LDA gives cubic KAc2OsSe6 (Fm-3m) (remark: doubtful) a volume per atom of 25.9 Å^3/atom.
SevenNet-0 (machine-learned potential) predicts that PdPt2Sb2 (R-3m) (+2% uniaxial strain along [11-20]) has a total energy per atom referenced to zero strain of 0.122 meV per atom and a uniaxial stress (+ tensile, − compressive) of 0.084 GPa.
LDA gives tetragonal Mn4CoIr3 (I4/mmm) a net spin moment of 1.93 Bohr magnetons per atom.
In the lab, Kr (solid, Fm-3m) at ambient pressure shows an electron mass of 0.5 m_e (from Wannier series of methyl iodide impurity, impurity absorption spectra). rVV10 predicts that Kr (Fm-3m) (at 4 GPa) has an electron effective mass m* of 0.35 mₑ.
LDA gives tetragonal CaCu2Sn2 (I4/mmm) (remark: doubtful: it includes the strain energy of another functional's geometry) a structural energy difference relative to the C2/m form of 50.81 meV per atom.
r²SCAN predicts that AgCeCu2 (P63/mmc) (on the lattice of MgCeCu2) (remark: doubtful: the average over energy may be far from the value at the Fermi level itself, and can even change the other way) has a near-Fermi-level density of states (DOS, window half-width ≈ 0.2 eV) of 1.752 states/eV per atom.
r²SCAN predicts that Cr2Au5Si (Pbam) (remark: not the ground state) has a theoretical band gap of 0.00 eV.
HSE06 predicts that AgCuAl2S4 (I-42m) has a theoretical minimum direct band gap of 2.638 eV and a direction-averaged hole mass mh (harmonic mean) of 0.650 mₑ.
r²SCAN predicts that hexagonal Zr2PbP (P6_3/mmc) has a near-Fermi-level density of states (DOS, window half-width ≈ 0.2 eV) of 0.724 states/eV per atom.
TM gives CrTiF5 (Immm) a theoretical band gap of 0.00 eV.
PBEsol gives monoclinic Ga2Al4N3P3 (Cm) (+1% biaxial strain in the (100) plane) (remark: doubtful: the gap is so narrow that the bands may be inverted) an electron effective mass m* of 0.28 mₑ.
PET-OMat-S (machine-learned potential) gives rhombohedral Co3Cu3C2 (R32) a wavenumber of the lowest-lying optical phonon at the Brillouin zone centre (negative if imaginary) of 128.1 cm^-1.
PBEsol gives monoclinic Sc3As2Se (C2/m) (Immm order) a near-Fermi-level density of states (DOS, window half-width ≈ 0.4 eV) of 0.329 states/eV per atom.
PBEsol predicts that tetragonal SrLi2SiTe4 (I-42m) has a theoretical band gap of 0.44 eV.
PBEsol predicts that orthorhombic Co2Ni3Al3 (Amm2) has a near-Fermi-level density of states (DOS, window half-width ≈ 0.2 eV) of 0.687 states/eV per atom, a spin polarisation near the Fermi level of -52.59 % and a maximum spin magnetic moment on a single atom of 0.753 μ_B.
LDA gives tetragonal Co2Ag3Al3 (P4/mmm) (at 2.5 GPa) a near-Fermi-level density of states (DOS, window half-width ≈ 0.2 eV) of 0.516 states/eV per atom, a spin polarisation near the Fermi level of 5.48 % and a maximum spin magnetic moment on a single atom of 0.280 μ_B.
HSE06 predicts that tetragonal NaCaIrH6 (P4/nmm) (-0.8% biaxial strain in the (001) plane) has a theoretical band gap of 4.80 eV.
LDA predicts that orthorhombic GeBi2S2Te2 (Pmm2) (remark: doubtful: it includes the strain energy of another functional's geometry) has an enthalpy of formation of -0.14 eV atom⁻¹.
PBEsol gives hexagonal LiK2F6 (P-62m) (remark: doubtful: a missing or small moment may come from starting with too little spin, or none) an enthalpy of formation of -1.62 eV atom⁻¹.
r²SCAN predicts that orthorhombic TaMoAsP (Imm2) (+1.5% uniaxial strain along [100]) has a longest Ta bond length in the first coordination shell of 2.621 Å and a mean transverse normal strain of -0.429 %.
HSE06 predicts that rhombohedral Zr6CSn (R-3) has a volume per atom of 21.0 Å^3/atom.
rVV10 predicts that cubic MoMnFeZn (F-43m) (remark: doubtful: it includes the strain energy of another functional's geometry) has an enthalpy of formation of 0.12 eV atom⁻¹.
PET-OMat-S+D3(BJ) (machine-learned potential) gives Sc2In2SeS5 (Cm) a wavenumber of the lowest-lying optical phonon at the Brillouin zone centre (negative if imaginary) of 31.01 cm^-1.
r²SCAN gives α-PbO2-type tin(IV) oxide (Pbcn) (-1.5% biaxial strain in the (100) plane) a longest Sn bond length in the first coordination shell of 2.109 Å and a strain component in the direction normal to (100) of 1.756 %.
PBEsol predicts that orthorhombic Ga2AlP2As (Pmm2) has a theoretical minimum direct band gap of 1.347 eV.
PBEsol predicts that tetragonal U2Cu4P5 (I4/mmm) has a volume per atom of 15.0 Å^3/atom.
PBEsol gives monoclinic CoRuCu16 (C2/m) an enthalpy of formation of 0.11 eV atom⁻¹.
B1WC gives orthorhombic LuZrNO2 (Imma) a theoretical band gap of 1.55 eV.
LDA predicts that tetragonal FeAgCu2 (I-4m2) has an elastic stiffness constant C12 of 156.0 GPa, an elastic stiffness constant C13 of 157.7 GPa, an elastic stiffness constant C33 of 206.5 GPa, an elastic stiffness constant C44 of 87.25 GPa, a maximum spin magnetic moment on a single atom of 2.691 μ_B and a magnetocrystalline anisotropy K per atom (K > 0 for an easy axis) of 0.156 meV per atom.
r²SCAN predicts that GeSi5 (P3m1) (-1.2% uniaxial strain along [11-20]) has a mean transverse normal strain of 0.211 %.
TPSS predicts that NaPdAu3C6N6 (P312) (at 16 GPa) (remark: doubtful: the average over energy may be far from the value at the Fermi level itself, and can even change the other way) has a near-Fermi-level density of states (DOS, window half-width ≈ 0.4 eV) of 0.334 states/eV per atom.
PBEsol+DMFT gives CoPdB2 (P21/c) (+1% uniaxial strain along [010]) a largest long-lived d-shell local moment in the paramagnetic state of 0.191 μ_B, an instantaneous d-shell moment (maximum over sites) of 1.437 μ_B and a quasiparticle mass enhancement 1/Z of 1.287.